Calculated properties

Formula	Symmetry	Theory	Formation energy from the elements [eV/atom]
YMgAuO3	C2/m	r²SCAN	-2.4